compound, symmetry, functional, remark, NbP–TaP mixing energy (I41md endmembers as reference) [meV per atom]
ordered Ta0.5Nb0.5P, Pc, DFT-HSE06, doubtful: it includes the strain energy of another functional's geometry, -1.937
ordered Ta0.25Nb0.75P, C2, DFT-PBEsol, doubtful: it includes the strain energy of another functional's geometry, -1.291
Ta3NbP4, C2, DFT-HSE06, doubtful: it includes the strain energy of another functional's geometry, -0.993